First-principles data

amorphous Al3O3N, reaction Al-N + NH3 → Al-NH2 + H-N of one molecule with one Al-N bond, at one 1.88 Å bond picked for a low transition state and for a low product, with the attacked Al bonded to 4 O and 1 N, and the leaving N to 4 Al at angles of 89°, 109° and 110° to the bond / r²SCAN+rVV10 (remark: a learned potential made the glass; other bonds change too; the attacked bond doesn't fully break) / ΔZPE‡ relative to the separated gas molecule and glass host 0.02 eV / ZPE correction to ΔE_rxn (relative to the separated gas molecule and glass) 0.14 eV
GeO₂ with an amorphous structure, reaction Ge-O + NH3 → Ge-NH2 + H-O of one molecule with one Ge-O bond, one chosen typical bond, 1.76 Å, Ge under attack bonded to O at 1.74, 1.75, 1.76, 1.77 Å, leaving O with 2 Ge inclined 126° to the bond / r²SCAN+rVV10 (remark: a learned potential made the glass; other bonds change too; the highest of 2 saddles; rough, as the saddle's unstable mode wasn't resolved; the attacked bond doesn't fully break; a higher saddle may lie on the way) / ΔZPE‡ relative to the separated gas molecule and glass host 0.08 eV
SnO₂ with an amorphous structure, reaction Sn-O + H2 → Sn-H + H-O of one molecule with one Sn-O bond, for cleavage of one 2.05 Å bond selected for a low transition-state energy, where the attacked Sn has 5 O neighbors and the departing O has 3 Sn neighbors, with angles of 102° and 131° to the bond at that O / r²SCAN+rVV10 (remark: a learned potential made the glass; other bonds change too; reducing the cations instead may be far more favourable; the H passes by way of another atom; the attacked bond doesn't fully break) / ΔZPE‡ relative to the separated gas molecule and glass host 0.14 eV
Si₃₆F₈O₆₈ model of FSG (SiOF) containing 7 atom % F, reaction Si-O + HBr → Si-Br + H-O of one molecule with one Si-O bond, single bond of length 1.62 Å chosen for a low saddle-point energy, nearest neighbours 1 F and 3 O for the attacked Si and 2 Si for the leaving O, angle at the latter 133° / r²SCAN+rVV10 (remark: the glass is a bond-switching model; rough, as the saddle's unstable mode wasn't resolved) / ΔZPE‡ relative to the separated gas molecule and glass host 0.10 eV
GeS₂ with an amorphous structure, reaction S-S + HBr → S-Br + H-S of one molecule with one S-S bond, at one 2.06 Å bond picked for a low transition state, with the attacked S bonded to 1 S and 1 Ge, and the leaving S to 2 S at an angle of 107° to the bond / r²SCAN+rVV10 (remark: a learned potential made the glass; the highest of 3 saddles; a higher saddle may lie on the way) / ΔZPE‡ relative to the separated gas molecule and glass host 0.04 eV
La₂O₃ with an amorphous structure, reaction La-O + H2O → La-OH + H-O of one molecule with one La-O bond, for one 2.45 Å bond chosen for a low-energy transition state, attacked La bonded to 6 O, leaving O bonded to 4 La at 91°, 102° and 152° to that bond / r²SCAN+rVV10 (remark: a learned potential made the glass; other bonds change too; the attacked bond doesn't fully break) / ΔZPE‡ relative to the separated gas molecule and glass host -0.01 eV / ZPE correction to ΔE_rxn (relative to the separated gas molecule and glass) 0.09 eV
β-Si3N4(0001) with 6.0 OH and 6.0 NH per nm², reaction O-H* + WF6 → O-WF5* + HF (first ligand exchange), 1.50 nm² cell / r²SCAN+rVV10 / ZPE(TS) − ZPE(separated reactants) -0.06 eV / ZPE contribution to ΔE_rxn (separated products relative to separated reactants) -0.09 eV
4H-SiC(0001̄) slab whose top C atoms each carry one H, etch step (*Si)3CH + O(g) → (*Si)3C• + OH(g) (O• taking H), cell area 0.98 nm² / r²SCAN+rVV10 (remark: on the hexagonally stacked one of this polytype's two terraces) / zero-point vibrational energy correction to the TS energy, with separated reactants as the zero of energy -0.08 eV / ZPVE correction to ΔE_rxn (separated products relative to separated reactants) -0.07 eV
amorphous organosilicate dielectric (SiCOH) containing one -CH3 group per silicon atom (simulated as Si₂₂C₂₂O₃₃H₆₆), reaction Si-O + CH3OH → Si-OCH3 + H-O of one molecule with one Si-O bond, a single 1.63 Å bond, picked for its low TS energy, between the attacked Si (bound to 3 O, 1 C) and the leaving O (bound to 2 Si, bond angle 132°) / r²SCAN+rVV10 (remark: the glass is a bond-switching model; the highest of 2 saddles) / ΔZPE‡ relative to the separated gas molecule and glass host -0.02 eV
Ge(100)-(2×1), with one F on each dimer atom, etch step (*Ge)GeF3 + Br(g) → *Ge• + GeBrF3(g) (Br• breaking the last Ge-Ge back bond; once the site has reacted with 2 F2), 1.28 nm² cell / r²SCAN+rVV10 (remark: its electronic state is in doubt; the saddle covers only a later part of the step; without the halogen atom's spin-orbit coupling) / zero-point vibrational energy correction to the TS energy, with separated reactants as the zero of energy 0.01 eV
Si₂N₂O with an amorphous structure, reaction Si-O + CH3OH → Si-OCH3 + H-O of one molecule with one Si-O bond, one representative site, d(Si–O) = 1.64 Å, ∠Si–O–Si = 128°, attacked Si bound to 1 O + 3 N, leaving O to 2 Si / r²SCAN+rVV10 (remark: a learned potential made the glass; the attacked bond doesn't fully break) / ΔZPE‡ relative to the separated gas molecule and glass host 0.05 eV
Si₄O₅N₂ with an amorphous structure, reaction Si-N + HBr → Si-Br + H-N of one molecule with one Si-N bond, one site chosen for a low TS energy: bond length 1.75 Å, Si under attack bound to 2 O and 2 N, departing N bound to 3 Si at 115° and 129° from the bond / r²SCAN+rVV10 (remark: a learned potential made the glass; the attacked bond doesn't fully break) / ΔZPE‡ relative to the separated gas molecule and glass host -0.01 eV / ZPE correction to ΔE_rxn (relative to the separated gas molecule and glass) 0.16 eV
Ga₂O₃ with an amorphous structure, reaction Ga-O + NH3 → Ga-NH2 + H-O of one molecule with one Ga-O bond, one bond selected for low ETS, r = 1.78 Å, CN(attacked Ga) = 4 O, CN(leaving O) = 2 Ga, θ(Ga–O–Ga) = 140° / r²SCAN+rVV10 (remark: a learned potential made the glass; other bonds change too; the attacked bond doesn't fully break) / ΔZPE‡ relative to the separated gas molecule and glass host 0.02 eV / ZPE correction to ΔE_rxn (relative to the separated gas molecule and glass) 0.16 eV
La₂Si₂O₇ with an amorphous structure, reaction Si-O + HF → Si-F + H-O of one molecule with one Si-O bond, at one 1.64 Å bond selected for low product energy, attacked Si coordinated by 4 O, leaving O by 1 Si and 2 La, its other bonds at 96° and 108° to the breaking bond / r²SCAN+rVV10 (remark: a learned potential made the glass; other bonds change too; the highest of 2 saddles; rough, as the saddle's unstable mode wasn't resolved; a higher saddle may lie on the way) / ΔZPE‡ relative to the separated gas molecule and glass host 0.09 eV
α-quartz SiO₂(101̄0) with 7.6 vicinal silanols per nm², etch step (*O)2SiF2 + HF(g) + NH3(g) → (*O)SiF3 + *OH + NH3(g) (HF breaking the Si-O back bond, with NH3 as the proton's relay; once the site has reacted with 1 HF), in-plane cell area of 1.31 nm² / r²SCAN+rVV10 / change in zero-point energy from the separated reactants to the transition state 0.17 eV / ΔE_ZPE (separated reactants → separated products) 0.10 eV
amorphous Nb2O5, reaction Nb-O + H2 → Nb-H + H-O of one molecule with one Nb-O bond, at one 1.89 Å bond picked as typical, with the attacked Nb bonded to 7 O, and the leaving O to 2 Nb at an angle of 139° to the bond / r²SCAN+rVV10 (remark: a learned potential made the glass; other bonds change too; reducing the cations instead may be far more favourable; the attacked bond doesn't fully break) / ΔZPE‡ relative to the separated gas molecule and glass host 0.15 eV / ZPE correction to ΔE_rxn (relative to the separated gas molecule and glass) 0.28 eV
amorphous phosphosilicate with a 1:8 phosphorus-to-silicon atom ratio (represented by Si₃₂P₄O₇₄), reaction P-O + HBr → P-Br + H-O of one molecule with one P-O bond, at a representative 1.56 Å P–O bond, attacked P coordinated by 4 O, leaving O by 1 P and 1 Si, P–O–Si angle 127° / r²SCAN+rVV10 (remark: the glass is a bond-switching model; other bonds change too; the highest of 2 saddles; a higher saddle may lie on the way) / ΔZPE‡ relative to the separated gas molecule and glass host 0.08 eV